crystal	symmetry	functional	11 component of the elastic stiffness tensor in Voigt notation [GPa]	12 component of the elastic stiffness tensor in Voigt notation [GPa]	13 component of the elastic stiffness tensor in Voigt notation [GPa]	33 component of the elastic stiffness tensor in Voigt notation [GPa]	44 component of the elastic stiffness tensor in Voigt notation [GPa]	66 component of the elastic stiffness tensor in Voigt notation [GPa]
Ba2Ga7Sn	#115	r2SCAN meta-GGA	74.2	46.4	31.7	95.8	47.2	34.4